crystal; space group; case; method; remark; result; experimental value
SnPtS4; -; sheet; LDA; -; ionization potential 6.19 eV; -
Al₃As₂Sb; P3m1; (112̄0) surface, 4.1-Å-thick slab; HSE06; -; theoretical band gap 2.53 eV; -
ZrTiP2Cl2; -; Bi substituting for Ti in a sheet, 1 in 6; LDA; -; "M_tot per cell 0.992 Bohr magnetons; maximum spin magnetic moment on a single atom 0.143 Bohr magnetons"; -
Zn5S4Te; I-4m2; (100) surface, 3.9 Å film; PBEsol; -; "⟨d_NN⟩ 2.269 Å; closest atom–atom distance 2.228 Å"; -
Ru₂P; Pnma; (010) surface, 5.8-Å-thick slab; PET-OMAD-S (machine-learned potential); -; surface energy per unit area 2.36 J/m2; -
AlSb; F-43m; (110) surface, 11.0 Å film; r2SCAN; -; electron affinity (EA) 4.26 eV; electron affinity 3.6 eV (single crystal, (110) face, 300 K)
Co₂Cu; P2/m; (001) surface, 18.2-Å-thick slab; rev-vdW-DF2; -; vacuum work function 5.15 eV; -
LuHf₂Zr; P6̄m2; -; MACE-MPA-0 (machine-learned potential); -; heat of formation 0.06 eV atom⁻¹; -
InAlS₃; R32; aluminum-site germanium, 1 of 6 replaced; PBEsol; doubtful; "M_tot per cell 0.206 Bohr magnetons; maximum spin magnetic moment on a single atom 0.036 Bohr magnetons"; -
akimotoite (MgSiO3); R-3; -; TPSS; -; theoretical band gap 5.96 eV; MgSiO3 (enstatite, Pbca): band gap 8.8 eV (300 K, normal-incidence specular reflectance)
AlBN2; P3m1; (11-20) surface, 10.0 Å film; LDA; -; electron affinity (EA) 2.66 eV; -
ordered Sn₀.₅Si₀.₅O₂; P2₁; -; PBE; -; "a-axis lattice constant 5.323 Å; lattice parameter b 8.975 Å; length of lattice vector c 5.396 Å; ρ_calc 3.118 g/cm^3; ⟨d_NN⟩ 1.684 Å; conventional-cell β 119.4 deg"; -
NbVO₅; Cm; niobium-site tin, 1 of 4 replaced; r2SCAN; -; substitution energy 6.49 eV; -
Mg₃ZnSe₃S; Amm2; -; WC; doubtful: it includes the strain energy of another functional's geometry; formation energy referenced to the Cmmm phases of Mg₃ZnS₄ and Mg₃ZnSe₄ 10.25 meV per atom; -
WSSe; -; 2D sheet; PBE; doubtful; ionization potential 5.76 eV; -
La₂AgCuSb₄; P4̄m2; neutral antimony vacancy (site 2 of 3), periodic cell with 32 atoms; PBE; -; near-Fermi-level density of states (DOS, window half-width ≈ 0.4 eV) 0.280 states/eV per atom; -
ordered Ge₀.₂₅Si₀.₇₅; P3m1; -; PBEsol; -; atomic volume 20.6 Å³/atom; -
TiCrS₄; P2/m; 2D sheet, 1 monolayer; PET-OMat-S (machine-learned potential); doubtful: it includes the strain energy of another functional's geometry; heat of formation -0.92 eV atom⁻¹; -
W₂MoSi₆; C222; (001) surface, 6.6-Å-thick slab; LDA; -; vacuum work function 4.51 eV; -
Mg8S6TeSe; Pm; -; r2SCAN+D3(BJ); -; atomic volume 23.9 Å³/atom; -
Sr₂Ca₂SnGe; Pmn2₁; -; vdW-DF-C09; -; heat of formation -0.78 eV atom⁻¹; -
ordered Mg₀.₅Zn₀.₅F₂; P4̄2₁m; (100) surface, 7.1-Å-thick slab; LDA; -; ionization potential 9.29 eV; -
Th₃Rh₃Al₂Ga; Amm2; -; r2SCAN+rVV10; -; near-Fermi-level density of states (DOS, window half-width ≈ 0.4 eV) 0.605 states/eV per atom; -
MgZn₂O₃; -; film with its surfaces parallel to the (010) planes, t_film ≈ 15 Å, surface ∥ parent {110}_cubic, outermost Zn → Cd; PBEsol; -; theoretical lowest direct band-gap energy E_dir 0.869 eV; -
Bi₄Sb₂Te₉; C2/m; 2D sheet, number of layers: 2; HSE06; -; theoretical band gap 0.88 eV; -
NaBiSSe; R3m; (112̄0) surface, 4.1-Å-thick slab; revPBE; -; theoretical band gap 2.15 eV; -
PtCuAl4; I422; -; PBEsol; -; atomic volume 15.2 Å³/atom; -
CdZn₅O₆; P3m1; neutral oxygen vacancy (site 6 of 6), periodic cell with 36 atoms; PBE; -; "mean radial displacement of the defect's first coordination shell (positive outward) -0.174 Å; maximum change in position of a host atom 0.299 Å"; -
TlVO₃; Pbcm; oxygen-site hydrogen (site 3 of 3), 1 of 24 replaced; LDA; doubtful: it includes the strain energy of another functional's geometry; substitution energy 3.99 eV; -
TaS₂; -; 2D sheet; LDA; doubtful; near-Fermi-level density of states (DOS, window half-width ≈ 0.4 eV) 0.591 states/eV per atom; -
In₂GaAs₃; P3m1; -; r2SCAN; doubtful: it includes the strain energy of another functional's geometry; heat of formation -0.39 eV atom⁻¹; -
TaSnS₂; P6₃/mmc; (112̄0) surface, 8.2-Å-thick slab; PBEsol; -; "⟨d_NN⟩ 2.501 Å; film thickness measured between the outermost atomic centers 6.811 Å; closest atom–atom distance 2.352 Å"; -